Calculations on Ga4NiCo2Ir (space group No. 166) with HSE06 hybrid DFT (remark: doubtful: it includes the strain energy of another functional's geometry) yield a formation energy of -0.43 eV per atom.

Calculations on orthorhombic ZnGeN2 (space group Pna21) with AM05 (remark: doubtful: it includes the strain energy of another functional's geometry) yield a formation energy of -0.35 eV per atom.

With r2SCAN meta-GGA, we obtain for AuLa4Br5 (space group No. 12) a formation energy of -1.83 eV per atom.

Calculations on YCa3 (space group No. 129) with WC (remark: doubtful: it includes the strain energy of another functional's geometry) yield a formation energy of 0.05 eV per atom.